Task: estimate the r2SCAN+rVV10, from the optical spectrum result for CaCuZnP2 (space group P3m1).
Answer: conduction-electron plasma energy 3.46 eV

Q: What does r2SCAN+rVV10, from the optical spectrum give for Ca2Cu (space group Pnma)?
A: The conduction-electron plasma energy is 3.45 eV.